First-principles data

## V-Pd compound VPd3 in Fmmm, #69, (001) plane strained biaxially by +1%
PET-OMat-S (machine-learned potential) results
ΔE vs. the undeformed cell: 1.908 meV per atom
mean in-plane stress σ∥ (positive = tensile): 2.043 GPa

## BiSbP2Te6 in Cm, #8, (100) plane strained biaxially by -3%
rev-vdW-DF2 results
ΔE vs. the undeformed cell: 11.68 meV per atom
mean in-plane stress σ∥ (positive = tensile): -2.093 GPa

## LiIn5S4Se4 in P-42m, #111, +2% strain along the [110] axis, no transverse cell relaxation
PBEsol results
ΔE vs. the undeformed cell: 1.795 meV per atom
uniaxial stress (tension positive): 1.357 GPa

## Ag-Al compound Ag5Al4 in Immm, #71, (010) in-plane biaxial strain of +2.4%, no out-of-plane cell relaxation
EAM (force field) results
ΔE vs. the undeformed cell: 11.91 meV per atom
mean in-plane stress σ∥ (positive = tensile): 4.188 GPa

## Pb6CdSnSe8 in P2/m, -1.5% uniaxial strain along [100]
PET-OMAD-S (machine-learned potential) results
ΔE vs. the undeformed cell: 0.722 meV per atom
uniaxial stress (tension positive): -0.550 GPa

## epsilon-TiO, (0001) plane strained biaxially by -1.5%
r2SCAN results
remark: doubtful
ΔE vs. the undeformed cell: 6.989 meV per atom

## ordered SnSe0.5Te0.5, two-dimensional crystal, biaxial strain ε∥ = +1.2%
r2SCAN-L results
ΔE vs. the undeformed cell: 2.048 meV per atom
mean in-plane 2D stress (positive = tensile): 1.001 N/m

## Sn2As2Se5 in P-3m1, #164, [1-100], [0001] shear strain component = +4.5%
r2SCAN+D3(BJ) results
ΔE vs. the undeformed cell: 2.526 meV per atom
shear stress component: 0.502 GPa

## zirconium ruthenium silicide (ZrRuSi) in P-62m, #189, under uniaxial strain of +3% in the [11-20] direction
MACE-MPA-0 (machine-learned potential) results
ΔE vs. the undeformed cell: 9.181 meV per atom
uniaxial stress (tension positive): 6.067 GPa

## Ti-Fe-In compound TiFe4In in F-43m, #216, (111) plane strained biaxially by +1.6%
LDA results
remark: doubtful
ΔE vs. the undeformed cell: 6.903 meV per atom
mean in-plane stress σ∥ (positive = tensile): 5.541 GPa

## vanadium selenide (VSe) in P63/mmc, #194, (0001) plane strained biaxially by -1%
PET-OMat-S (machine-learned potential) results
remark: not the ground state
ΔE vs. the undeformed cell: 2.440 meV per atom
mean in-plane stress σ∥ (positive = tensile): -2.296 GPa

## Ba2Pd6GaAs in R-3m, -1% uniaxial strain along [0001]
MACE-MPA-0 (machine-learned potential) results
ΔE vs. the undeformed cell: 0.286 meV per atom
uniaxial stress (tension positive): -0.409 GPa